Simulation summary

According to DLPNO-CCSD(T)/CBS//B3LYP-D4 plus ωB97M-V/SMD solvation, SiF3–CH3 + HF2⁻(aq) (Si–C cleavage, low-k SiCOH cluster model) (no further explicit waters, etchant at 1 mol/L, associative path) (remark: this method missed its lab check; the change with temperature is unreliable; with so few waters the separated reactants lie too high, so the etchant seems too reactive) has a log10 of the Eyring rate per bond in s⁻¹ (80 °C, 1 mol/L of etchant) of -5.7. At the HSE06 on r2SCAN geometries level, a Ga atom (neighbours O at 1.79, 1.85 and 1.89 Å; H at 1.61 Å; nearest metal Ga at 2.99 Å; 1.61 Å from the defect) at an O vacancy holding one H (charge +1; as H on metal; the missing O was bonded to 1 In, 1 Ga and 2 Zn; nearest metals Ga at 1.9 Å, Zn at 2.3 Å, Zn at 2.4 Å, In at 2.5 Å and Zn at 3.2 Å) in amorphous InGaZnO4 (remark: such values missed their lab check; a learned potential made the glass) shows a quadrupole coupling C_Q of ⁷¹Ga of -16.4 MHz and a field-gradient asymmetry η of 0.74. At the DFT-HSE06 level, a Cu substitutional on Si in alpha-quartz silicon(IV) oxide (#154) (charge -1, spin 1, about C2 symmetry, nucleus: O with 1 Si at 1.58 Å and 1 Cu at 1.81 Å, 1.81 Å from the atom with the most spin, mean of 2 alike) shows a net p spin on the atom (in its PAW sphere) of 0.131 electrons. At the B2GP-PLYP-D3(BJ)//ωB97X-D3(BJ) level, gaseous CoCp(N2) (name: (cyclopentadienyl)(dinitrogen)cobalt) shows a vertical ionization energy of 7.49 eV.